{"formula": "tetragonal Ag2AuVS4", "sg": "I-42m, no. 121", "xc": "r2SCAN meta-GGA", "calculated bandgap energy [eV]": 0.00}
{"formula": "LaCuIrGe2", "sg": "I-4m2", "case": "(100) surface, 8.3 Å film", "xc": "r2SCAN meta-GGA", "surface energy σ [J/m^2]": 1.15}
{"formula": "Nb4NiP", "sg": "P4/mcc", "case": "neutral O interstitial, 24-atom cell", "xc": "DFT (PBEsol)", "electronic DOS in a window of about ±0.4 eV centered on the Fermi energy [states/eV per atom]": 0.771}
{"formula": "Ru3Rh2Co5", "sg": "P3m1", "xc": "r2SCAN meta-GGA", "E_f [eV per atom]": 0.14}
{"formula": "orthorhombic Ta5Ru6Pt", "sg": "Immm, no. 71", "case": "(010) facet, 10.2 Å slab", "xc": "optB88-vdW", "remark": "doubtful: it includes the strain energy of another functional's geometry", "surface energy σ [J/m^2]": 2.59}
{"formula": "cubic UGe3", "sg": "Pm-3m, no. 221", "case": "(111) facet, 9.6 Å slab", "xc": "DFT (PBEsol)", "surface energy σ [J/m^2]": 1.39}
{"formula": "tetragonal LaCr2P2", "sg": "I4/mmm, no. 139", "case": "(101) facet, 7.1 Å slab", "xc": "DFT (PBEsol)", "mean nearest-neighbour (NN) spacing [Å]": 2.416, "z_max − z_min of the slab's atomic positions [Å]": 5.948, "smallest interatomic separation [Å]": 2.287}
{"formula": "Mg4IrRhGe2", "sg": "P-6m2", "case": "Si substituting for Ge (next to 3 Ir), 1 in 8", "xc": "PET-OMat-S (machine-learned potential)", "ΔE_sub [eV]": -0.40}
{"formula": "orthorhombic Au2SnBi", "sg": "Pmmn, no. 59", "xc": "PET-OMAD-S (machine-learned potential)", "volume per atom [Å³/atom]": 23.7}
{"formula": "tetragonal BaMg2AuSi", "sg": "I4mm, no. 107", "xc": "HSEsol", "calculated bandgap energy [eV]": 0.00}
{"formula": "tetragonal ordered Sn0.125Ge0.25Si0.625", "sg": "P-42m, no. 111", "xc": "r2SCAN-L", "E_f [eV per atom]": 0.08}
{"formula": "tetragonal Rh2NiAl3", "sg": "P4/mmm, no. 123", "case": "neutral missing aluminum atom (VAl) (8-fold site), relative to the pure elements, supercell of 24 atoms", "xc": "r2SCAN meta-GGA", "formation energy [eV]": 2.69}
{"formula": "rhombohedral Sr3BiO6", "sg": "R-3, no. 148", "case": "neutral missing strontium atom (VSr), relative to the pure elements, supercell of 40 atoms", "xc": "DFT (PBEsol)", "formation energy [eV]": 9.71}
{"formula": "W2Mo3", "sg": "I4/mmm", "case": "(110) surface, 8.9 Å film", "xc": "HSE06 hybrid DFT", "electronic DOS in a window of about ±0.2 eV centered on the Fermi energy [states/eV per atom]": 0.575}
{"formula": "orthorhombic Pd3Sb2", "sg": "Ibam, no. 72", "case": "(010) facet, 16.3 Å slab", "xc": "HSEsol", "WF [eV]": 4.72}
{"formula": "tetragonal NiCu2Al", "sg": "P4/mmm, no. 123", "xc": "DFT-LDA", "remark": "doubtful: it includes the strain energy of another functional's geometry", "E_f [eV per atom]": -0.31}
{"formula": "orthorhombic Sr2CuS3", "sg": "Immm, no. 71", "xc": "MACE-MPA-0 (machine-learned potential)", "E_f [eV per atom]": -1.42}
{"formula": "monoclinic MgHf5Ir6", "sg": "C2/m, no. 12", "xc": "HSE06 hybrid DFT", "electronic DOS in a window of about ±0.4 eV centered on the Fermi energy [states/eV per atom]": 0.323}
{"formula": "monoclinic InGa5Te4S2", "sg": "Cm, no. 8", "xc": "BEEF-vdW", "me* [m_0]": 0.40}
{"formula": "Co5Ni7B4", "sg": "P1", "xc": "HISS", "net magnetic moment μ [μB/atom]": 0.82}
{"formula": "trigonal HfNiAuAl", "sg": "P-3m1, no. 164", "case": "(10-10) facet, 3.7 Å slab", "xc": "MACE-MPA-0 (machine-learned potential)", "surface energy σ [J/m^2]": 1.96}
{"formula": "GeSc2Te4", "sg": "I-4m2", "xc": "PET-OMat-S (machine-learned potential)", "volume per atom [Å³/atom]": 29.5}
{"formula": "cubic BaSrAgBi", "sg": "F-43m, no. 216", "case": "(110) facet, 11.5 Å slab", "xc": "r2SCAN meta-GGA", "E_vac − E_CBM [eV]": 2.70}
{"formula": "orthorhombic SrCa2In2Ge", "sg": "Cmcm, no. 63", "xc": "r2SCAN meta-GGA", "E_f [eV per atom]": -0.61}